{"formula": "Ni3GaSi5", "sg": "Imm2, orthorhombic", "case": "(021)-oriented surface, without spin polarization", "xc": "r2SCAN", "γ_surf [J/m2]": 1.5}
{"formula": "Ho2Pt", "sg": "Pnma, orthorhombic", "case": "(001)-oriented surface", "xc": "r2SCAN", "γ_surf [J/m2]": 1.1}
{"formula": "Ba2IrO4", "sg": "C2, monoclinic", "case": "(001)-oriented surface", "xc": "r2SCAN", "remark": "perhaps lowered by a distortion", "γ_surf [J/m2]": 0.9}
{"formula": "Ni3Ga2Ge", "sg": "P6_3/mmc, hexagonal", "case": "(0001)-oriented surface, without spin polarization", "xc": "r2SCAN", "γ_surf [J/m2]": 1.5}
{"formula": "CuAl2O4", "sg": "I4_1/amd, tetragonal", "case": "(110)-oriented surface", "xc": "r²SCAN+U", "remark": "may be polar", "γ_surf [J/m2]": 1.7}
{"formula": "LiPb3SiSe4I3", "sg": "P6_3, hexagonal", "case": "(12-30)-oriented surface", "xc": "r2SCAN", "remark": "perhaps lowered by a distortion", "γ_surf [J/m2]": 0.2}
{"formula": "ThCoSi3", "sg": "I4mm, tetragonal", "case": "(112)-oriented surface, without spin polarization", "xc": "r2SCAN", "γ_surf [J/m2]": 1.4}
{"formula": "Sc2Fe2RuAl", "sg": "Cmcm, orthorhombic", "case": "(010)-oriented surface", "xc": "r2SCAN", "γ_surf [J/m2]": 1.6}
{"formula": "perovskite LaLuO3", "case": "(100)-oriented surface", "xc": "r2SCAN", "γ_surf [J/m2]": 1.2}
{"formula": "BeB6C", "sg": "C2/m, monoclinic", "case": "(20-1)-oriented surface", "xc": "r2SCAN", "γ_surf [J/m2]": 2.5}
{"formula": "Pt3Ga2GeSi3", "sg": "Pmmn, orthorhombic", "case": "(010)-oriented surface", "xc": "r2SCAN", "γ_surf [J/m2]": 1.1}
{"formula": "Cu7Se4", "sg": "I4_1/amd, tetragonal", "case": "(101)-oriented surface", "xc": "r2SCAN", "remark": "perhaps lowered by a distortion", "γ_surf [J/m2]": 0.4}
{"formula": "NaSr4GaAs2Te3", "sg": "P2_1/c, monoclinic", "case": "(12-3)-oriented surface", "xc": "r2SCAN", "γ_surf [J/m2]": 0.3}
{"formula": "Zr3NiPt2", "sg": "Cmcm, orthorhombic", "case": "(010)-oriented surface, without spin polarization", "xc": "r2SCAN", "γ_surf [J/m2]": 1.7}
{"formula": "Cs2C2O4", "sg": "P2_1/c, monoclinic", "case": "(021)-oriented surface", "xc": "r²SCAN+rVV10", "γ_surf [J/m2]": 0.3}
{"formula": "MgCd2ZnS4", "sg": "I-4, tetragonal", "case": "(102)-oriented surface", "xc": "r²SCAN+rVV10", "γ_surf [J/m2]": 0.7}
{"formula": "Lu3Pd4", "sg": "R-3, rhombohedral", "case": "(41-50)-oriented surface", "xc": "r²SCAN+rVV10", "γ_surf [J/m2]": 1.6}
{"formula": "Cu3Ti3O8", "sg": "R-3m, rhombohedral", "case": "(0001)-oriented surface", "xc": "r2SCAN", "γ_surf [J/m2]": 0.3}
{"formula": "Sc6Se5S", "sg": "C2/m, monoclinic", "case": "(131)-oriented surface", "xc": "r2SCAN", "γ_surf [J/m2]": 0.6}
{"formula": "Bi10Ge4O23", "sg": "P1, triclinic", "case": "(01-2)-oriented surface", "xc": "r2SCAN", "γ_surf [J/m2]": 0.6}
{"formula": "Ti3BN", "sg": "Pnma", "case": "(101) surface", "xc": "r2SCAN", "γ_surf [J/m2]": 2.9}
{"formula": "Mg6MnO8", "sg": "Cmcm, orthorhombic", "case": "(110)-oriented surface", "xc": "r2SCAN", "γ_surf [J/m2]": 1.6}
{"formula": "Ni16Pt15AuGe7Si24B", "sg": "P1, triclinic", "case": "(001)-oriented surface, without spin polarization", "xc": "r2SCAN", "γ_surf [J/m2]": 1.1}
{"formula": "Hf3TaRu4", "sg": "Im-3m, cubic", "case": "(110)-oriented surface", "xc": "r2SCAN", "γ_surf [J/m2]": 2.3}